DFT results

Within r2SCAN-D4//rev-vdW-DF2, solid Ir(C6H10)(C5H5) (C6H10 has SMILES C=CCCC=C) (molecular crystal, space group Pc, 2 formula units per primitive cell, hypothetical packing copied from the Co analogue, an ordered model of a disordered crystal) (remark: the same calculation in rev-vdW-DF2 missed its lab check on differences between like compounds) is found to have an E_sub (no ZPE or thermal corrections) of 84.9 kJ mol⁻¹, a Δ_subH at 298 K (approximated by static Δ_subE − 2RT) of 79.9 kJ mol⁻¹ and a D4 dispersion contribution to the static sublimation energy of 55.6 kJ mol⁻¹.